Computed values

Compound; Symmetry; Functional; Remark; Result
YSc5; Cm, #8; r2SCAN meta-GGA; -; "elastic constant (C44) 31.3 GPa; elastic constant (C55) 39.4 GPa; elastic constant (C66) 32.6 GPa; elastic constant (C15) -8.6 GPa; elastic constant (C25) 8.1 GPa; elastic constant (C35) 2.8 GPa"
Ti6CON; P4_2nm, #102; r2SCAN meta-GGA; -; "electrons per atom (filled shells, N 2p) 4.1; band centre from the Fermi level (filled shells, N 2p) -5.46 eV"
MgZrPtCu; F-43m; r2SCAN meta-GGA; -; "elastic constant (C11) 176 GPa; elastic constant (C12) 116 GPa; elastic constant (C44) 58.8 GPa"
La2ZnIn3; Cm, #8; r2SCAN meta-GGA; metallic, and in good metals electrons carry most of the heat; "electronic thermal conductivity by Wiedemann Franz at 300 K (PBEsol) 5.2 W/(m K); bulk over shear modulus 1.54; longitudinal sound speed 3.93 km/s; transverse sound speed 2.32 km/s; mean sound speed 2.57 km/s; Debye temperature 256 K; minimum lattice thermal conductivity 0.53 W/(m K)"
Ni4Cu3Ga2; P-3m1, #164; r2SCAN meta-GGA; -; "states at the Fermi level per eV per atom of its element (Ni 3d) 0.37; states at the Fermi level per eV per atom of its element (Cu 3d) 0.091; states at the Fermi level per eV per atom of its element (Ga 4s) 0.034; states at the Fermi level per eV per atom of its element (Ga 4p) 0.23"
KTl2InCl6; R-3, #148; r2SCAN+rVV10; -; "band centre from the valence band top (filled shells, In 5s) -6.29 eV; electrons per atom (filled shells, In 5p) 1.4; electrons per atom (filled shells, Cl 3p) 5.5; band centre from the valence band top (filled shells, Cl 3p) -1.51 eV"
Sr3SeO6; P2_1/c, #14; r2SCAN meta-GGA; -; "electron density of states mass 0.87 m_e; effective density of conduction states at 300 K 2e+19 per cm³; distance to the next conduction band 0.00 eV; hole mass 9.7 m_e; hole density of states mass 13 m_e; effective density of valence states at 300 K 1.2e+21 per cm³"
Ac2BiIrO8; P-1, #2; r2SCAN meta-GGA; -; "mean Bader charge (Bi) 2.50 e; mean Bader charge (Ac) 2.35 e; mean Bader charge (Ir) 2.03 e; mean Bader charge (O) -1.15 e"